DFT results

Q: What does r²SCAN give for IrPdAl2 (space group P4/mmm, no. 123)?
A: The Al NQCC (absolute value) is 4.76 MHz and the highest nuclear quadrupole resonance frequency of aluminum is 1.26 MHz.